Computed values

When LiGa2IBr6 (P21, No. 4) is calculated with DD-RSH-CAM with spin-orbit coupling, the theoretical band gap is 5.95 eV. When rhombohedral CaGa$_{2}$O$_{7}$B$_{2}$ (R32, #155) is calculated with HSE, the volume is 13.8 Å³ per atom. We ran HSEsol on trigonal HfHgCu$_{2}$Te$_{4}$ (P3$_{1}$, #144) and found that its theoretical band gap is 1.95 eV. We ran r²SCAN on orthorhombic RuSbAs (Pmn2$_{1}$, #31) and found that its net moment is 0.00 μB per atom. We ran r²SCAN on tetragonal Au$_{2}$PbS$_{2}$ (P4$_{1}$2$_{1}$2, #92) and found that its electronic permittivity by r2SCAN is 9.88. When orthorhombic MnLi$_{5}$N$_{4}$ (Pmmn, #59) (gap: HSE06) is calculated with the Bethe-Salpeter equation (on r²SCAN's bands), the binding energy of the lowest singlet exciton by the Bethe-Salpeter equation is 0.787 eV and the height of the lowest singlet exciton above the lowest triplet is 403.1 meV. When cubic Rh$_{2}$ScSb (Fm-3m, #225) is calculated with r²SCAN, the energy of formation is -0.82 eV per atom. When trigonal Bi$_{8}$Cu$_{2}$Mn$_{7}$ (P-3m1, #164) is calculated with r²SCAN+rVV10, the volume is 22.8 Å³ per atom.